crystal, space group, functional, remark, result, experiment
tetragonal Sr₃Zn₂O₄Cl₂, I4/mmm, r2SCAN meta-GGA, -, r2SCAN gap without the coupling 0.89 eV, -
rhombohedral BaMg₂Ag, R3m, r2SCAN meta-GGA, -, field gradient Vzz (Ba) -4.47 ×10²¹ V/m²; field gradient's asymmetry (Ba) 0.00; quadrupole coupling size (Ba) 25.5 MHz; highest NQR line (Ba) 12.8 MHz; field gradient Vzz (Ag) 10.6 ×10²¹ V/m²; field gradient's asymmetry (Ag) 0.00, -
tetragonal Sc₂Ru₅AlB₂, P4/mbm, r2SCAN meta-GGA, -, resistivity times mean free path along worst axis 21.8 ×10⁻¹⁶ Ω m², -
CaSn2Se4, Cmcm, r2SCAN+rVV10, -, states at the Fermi level 0.25 per eV per atom, -
C13H11CuN3O6, P-1, r2SCAN+rVV10, -, mean Bader charge (Cu) 1.17 e; mean Bader charge (C) 0.48 e; mean Bader charge (O) -1.16 e; mean Bader charge (N) -1.10 e; mean Bader charge (H) 0.26 e, -
orthorhombic Ti₃NiRh₂GaAl₂, Amm2, r2SCAN meta-GGA, -, permittivity at 633 nm (ε1) 5.4; permittivity at 633 nm (ε2) 27, -
tetragonal Y₂RuPd₃Si₄, P4̄m2, r2SCAN meta-GGA, -, shear modulus 78.2 GPa; Young's modulus 200 GPa; Poisson ratio 0.28; density 7.06 g/cm³; hydrostatic bulk modulus 151 GPa; universal anisotropy index 0.05, -
tetragonal LiCuGa₂S₄, I4̄, r2SCAN meta-GGA, -, mean Bader basin volume (Li) 3.5 Å³; mean Bader basin volume (Cu) 14.3 Å³; mean Bader basin volume (Ga) 12.5 Å³; mean Bader basin volume (S) 27.6 Å³, -
orthorhombic TlVO₂(TeO₃), Pna2₁, r2SCAN shifted to the HSE06 gap, -, refractive index at long wavelengths 2.26; electronic permittivity 5.09; refractive index at 589 nm 2.37; birefringence at long wavelengths 0.119; birefringence at 589 nm 0.137; Abbe number 14, -
YbPd5Al2, I4/mmm, r2SCAN meta-GGA, -, nearest neighbours (Pd–Al) 2.55 Å; nearest neighbours (Yb–Pd) 2.90 Å, -
monoclinic KNa₂GdI₆, C2, r2SCAN+rVV10, -, magnetic moment 0.7 μB per atom, -
Zn2Y (BaZnFe₆O₁₁), -, r2SCAN+U, -, mean Bader basin volume (Ba) 22.6 Å³; mean Bader basin volume (Zn) 10.6 Å³; mean Bader basin volume (Fe) 7.8 Å³; mean Bader basin volume (O) 12.6 Å³, -
orthorhombic CrTe₂, Cmce, r2SCAN+rVV10, -, reflectance (450 nm) 42 %; reflectance (550 nm) 36 %; reflectance (633 nm) 33 %; reflectance (650 nm) 33 %, -
Hf2PdPt3, P4mm, r2SCAN meta-GGA, -, volume 17 Å³ per atom, -
tetragonal Sr₂PdZn₄Ga₃, P4̄m2, r2SCAN meta-GGA, -, field gradient Vzz (Sr) -0.96 ×10²¹ V/m²; field gradient's asymmetry (Sr) 0.62; quadrupole coupling size (Sr) 7.10 MHz; highest NQR line (Sr) 1.15 MHz; field gradient Vzz (Pd) 7.17 ×10²¹ V/m²; field gradient's asymmetry (Pd) 0.00, -
tetragonal CaPdAuSi₂, I4̄m2, r2SCAN meta-GGA, -, "electrons per atom (filled shells, Pd 4d) 9.4; band centre from the Fermi level (filled shells, Pd 4d) -3.61 eV; electrons per atom (filled shells, Au 5d) 9.6; band centre from the Fermi level (filled shells, Au 5d) -5.70 eV; electrons per atom (filled shells, Si 3p) 3.2; band centre from the Fermi level (filled shells, Si 3p) -3.61 eV", -
SrCa7Mn6Ti2O24, Amm2, r2SCAN+U, -, field gradient Vzz (Sr) -4.45 ×10²¹ V/m²; field gradient's asymmetry (Sr) 0.42; quadrupole coupling size (Sr) 32.8 MHz; highest NQR line (Sr) 5.39 MHz; field gradient Vzz (Ti) -3.20 ×10²¹ V/m²; field gradient's asymmetry (Ti) 0.09, -
tetragonal ScPt₆Sn, P4/mmm, r2SCAN meta-GGA, -, mean Bader basin volume (Sc) 9.1 Å³; mean Bader basin volume (Pt) 17.6 Å³; mean Bader basin volume (Sn) 13.6 Å³, -
C9H9N3O2S2, P-1, r2SCAN+rVV10 shifted to the HSE06 gap, -, refractive index at long wavelengths 1.81; electronic permittivity 3.29; refractive index at 589 nm 1.86; birefringence at long wavelengths 0.263; birefringence at 589 nm 0.297; Abbe number 24, -
Pd2ZnAl, P4/mmm, r2SCAN meta-GGA, -, nearest neighbours (Pd–Al) 2.61 Å; nearest neighbours (Pd–Zn) 2.66 Å, -
tetragonal HfNb₂Ga₂, P4/mbm, r2SCAN meta-GGA, -, interband ε2 (3 eV) 15; interband ε2 (5 eV) 9.6, -
hexagonal Ti₅In, P6̄2m, r2SCAN meta-GGA, "metallic, and in good metals electrons carry most of the heat", bulk over shear modulus 2.20; longitudinal sound speed 5.68 km/s; transverse sound speed 3.02 km/s; mean sound speed 3.38 km/s; Debye temperature 384 K; minimum lattice thermal conductivity 0.95 W/(m K), -
orthorhombic Sc₂GeP, Cmcm, r2SCAN meta-GGA, -, elastic constant (C11) 177 GPa; elastic constant (C12) 48.4 GPa; elastic constant (C13) 75.3 GPa; elastic constant (C22) 201 GPa; elastic constant (C23) 32.6 GPa; elastic constant (C33) 183 GPa, -
orthorhombic AgZn₄, Immm, r2SCAN meta-GGA, -, states at the Fermi level per eV per atom of its element (Ag 4d) 0.031; states at the Fermi level per eV per atom of its element (Zn 3d) 0.005, -
monoclinic C₆H₁₀Br₄FeN₂, P2₁/m, r2SCAN+rVV10, -, field gradient Vzz (N) -4.83 ×10²¹ V/m²; field gradient's asymmetry (N) 0.24; quadrupole coupling size (N) 2.39 MHz; highest NQR line (N) 1.94 MHz; field gradient Vzz (Fe) 4.42 ×10²¹ V/m²; field gradient's asymmetry (Fe) 0.09, -
orthorhombic Cs₂NaAlAs₂, Ibam, r2SCAN+rVV10 shifted to the HSE06 gap, -, calculated onset above band gap 0.31 eV; onset of direct absorption at 10 per μm 2.76 eV; direct absorption at 589 nm 0.00 per μm; efficiency of an ideal solar cell 0.5 μm thick by direct absorption 13.0 %, -
rhombohedral Sr₂HgI₄, R3̄m, r2SCAN+rVV10 shifted to the HSE06 gap, -, refractive index at 589 nm (across c) 1.99; refractive index at 589 nm (along c) 2.00, -
monoclinic K₃Cr(CN)₆, P2₁/c, r2SCAN shifted to the HSE06 gap, -, refractive index at long wavelengths 1.60; electronic permittivity 2.56; refractive index at 589 nm 1.62; birefringence at long wavelengths 0.011; birefringence at 589 nm 0.012; Abbe number 37, "refractive index = 1.5244 (at 589 nm, middle principal value)"
tetragonal ScIrSi₃, I4mm, r2SCAN meta-GGA, -, states at Fermi level with spin-orbit coupling 0.27 per eV per atom; cohesive energy with spin-orbit coupling 5.52 eV/atom, -
orthorhombic Na₂SrWF₈, Pmmm, r2SCAN+U, -, electron effective mass 1.90 electron masses, -
Sr2P7Cl, C2/c, r2SCAN+rVV10, -, calculated least direct gap 2.18 eV, -
rhombohedral Tl₄LaY₃Te₈, R3̄m, r2SCAN+rVV10, -, "electrons per atom (filled shells, Y 4d) 1.8; electrons per atom (filled shells, Te 5s) 1.7; band centre from the valence band top (filled shells, Te 5s) -11.10 eV; electrons per atom (filled shells, Te 5p) 4.5; band centre from the valence band top (filled shells, Te 5p) -2.59 eV", -